First-principles data

- CaPdAs [P-6m2]: r2SCAN meta-GGA reflectance at a wavelength of 450 nm 41 %, reflectance at a wavelength of 550 nm 35 %, reflectance at a wavelength of 633 nm 32 %, reflectance at a wavelength of 650 nm 30 %
- Pt5Al [Cmmm, orthorhombic]: r2SCAN meta-GGA reflectance at a wavelength of 450 nm 64 %, reflectance at a wavelength of 550 nm 66 %, reflectance at a wavelength of 633 nm 66 %, reflectance at a wavelength of 650 nm 66 %
- ScNiRhIn [F-43m, cubic]: r2SCAN meta-GGA reflectance at a wavelength of 450 nm 42 %, reflectance at a wavelength of 550 nm 44 %, reflectance at a wavelength of 633 nm 46 %, reflectance at a wavelength of 650 nm 46 %
- ScCo2IrB [P4/mmm, tetragonal]: r2SCAN meta-GGA reflectance at a wavelength of 450 nm 50 %, reflectance at a wavelength of 550 nm 49 %, reflectance at a wavelength of 633 nm 51 %, reflectance at a wavelength of 650 nm 51 %
- Zr6PtAl2 [P-62m, hexagonal]: r2SCAN meta-GGA reflectance at a wavelength of 450 nm 59 %, reflectance at a wavelength of 550 nm 53 %, reflectance at a wavelength of 633 nm 53 %, reflectance at a wavelength of 650 nm 53 %
- Mg2RuB6 [Pbam, orthorhombic]: r2SCAN meta-GGA reflectance at a wavelength of 450 nm 40 %, reflectance at a wavelength of 550 nm 38 %, reflectance at a wavelength of 633 nm 37 %, reflectance at a wavelength of 650 nm 38 %
- Mg [R-3m]: r2SCAN meta-GGA reflectance at a wavelength of 450 nm 92 %, reflectance at a wavelength of 550 nm 93 %, reflectance at a wavelength of 633 nm 93 %, reflectance at a wavelength of 650 nm 93 %
- SrAuZn [P-6m2]: r2SCAN meta-GGA reflectance at a wavelength of 450 nm 59 %, reflectance at a wavelength of 550 nm 56 %, reflectance at a wavelength of 633 nm 54 %, reflectance at a wavelength of 650 nm 56 %
- ZrAg4 [I4/m]: r2SCAN meta-GGA reflectance at a wavelength of 450 nm 50 %, reflectance at a wavelength of 550 nm 52 %, reflectance at a wavelength of 633 nm 59 %, reflectance at a wavelength of 650 nm 60 %
- Nb6PdSn [Cmmm]: r2SCAN meta-GGA reflectance at a wavelength of 450 nm 56 %, reflectance at a wavelength of 550 nm 61 %, reflectance at a wavelength of 633 nm 62 %, reflectance at a wavelength of 650 nm 62 %
- NdRu3B2 [P6/mmm, hexagonal]: r2SCAN meta-GGA reflectance at a wavelength of 450 nm 44 %, reflectance at a wavelength of 550 nm 43 %, reflectance at a wavelength of 633 nm 56 %, reflectance at a wavelength of 650 nm 58 %
- Mg2Ag8In [Imm2]: r2SCAN meta-GGA reflectance at a wavelength of 450 nm 67 %, reflectance at a wavelength of 550 nm 85 %, reflectance at a wavelength of 633 nm 88 %, reflectance at a wavelength of 650 nm 88 %
- MgAg6Zn [P4/mmm]: r2SCAN meta-GGA reflectance at a wavelength of 450 nm 54 %, reflectance at a wavelength of 550 nm 89 %, reflectance at a wavelength of 633 nm 94 %, reflectance at a wavelength of 650 nm 94 %
- ScPtIn2 [Cmcm]: r2SCAN meta-GGA reflectance at a wavelength of 450 nm 52 %, reflectance at a wavelength of 550 nm 52 %, reflectance at a wavelength of 633 nm 54 %, reflectance at a wavelength of 650 nm 55 %
- NiAgAu [P4/nmm, tetragonal]: r2SCAN meta-GGA reflectance at a wavelength of 450 nm 59 %, reflectance at a wavelength of 550 nm 65 %, reflectance at a wavelength of 633 nm 71 %, reflectance at a wavelength of 650 nm 72 %
- Ni2PtZn4 [I4/mmm, tetragonal]: r2SCAN meta-GGA reflectance at a wavelength of 450 nm 47 %, reflectance at a wavelength of 550 nm 61 %, reflectance at a wavelength of 633 nm 69 %, reflectance at a wavelength of 650 nm 70 %
- Y2Rh4Ga3Ge [P-4m2, tetragonal]: r2SCAN meta-GGA reflectance at a wavelength of 450 nm 52 %, reflectance at a wavelength of 550 nm 54 %, reflectance at a wavelength of 633 nm 54 %, reflectance at a wavelength of 650 nm 55 %
- Ca6Sn2ON [Fm-3m, cubic]: r2SCAN meta-GGA reflectance at a wavelength of 450 nm 30 %, reflectance at a wavelength of 550 nm 28 %, reflectance at a wavelength of 633 nm 24 %, reflectance at a wavelength of 650 nm 23 %
- SrRh5P3 [Cmcm, orthorhombic]: r2SCAN meta-GGA reflectance at a wavelength of 450 nm 50 %, reflectance at a wavelength of 550 nm 54 %, reflectance at a wavelength of 633 nm 53 %, reflectance at a wavelength of 650 nm 53 %
- TaGe2 [I4/mmm, tetragonal]: r2SCAN meta-GGA reflectance at a wavelength of 450 nm 57 %, reflectance at a wavelength of 550 nm 53 %, reflectance at a wavelength of 633 nm 53 %, reflectance at a wavelength of 650 nm 54 %
- Sc4GePSe2 [P2/m, monoclinic]: r2SCAN meta-GGA reflectance at a wavelength of 450 nm 34 %, reflectance at a wavelength of 550 nm 38 %, reflectance at a wavelength of 633 nm 40 %, reflectance at a wavelength of 650 nm 40 %
- LaRu2CP [Cmcm]: r2SCAN meta-GGA reflectance at a wavelength of 450 nm 49 %, reflectance at a wavelength of 550 nm 48 %, reflectance at a wavelength of 633 nm 47 %, reflectance at a wavelength of 650 nm 47 %
- Ca2Mg6Zn3 [P-62m, hexagonal]: r2SCAN meta-GGA reflectance at a wavelength of 450 nm 67 %, reflectance at a wavelength of 550 nm 75 %, reflectance at a wavelength of 633 nm 85 %, reflectance at a wavelength of 650 nm 86 %
- Mg5Au2 [Ibam]: r2SCAN meta-GGA reflectance at a wavelength of 450 nm 77 %, reflectance at a wavelength of 550 nm 78 %, reflectance at a wavelength of 633 nm 74 %, reflectance at a wavelength of 650 nm 73 %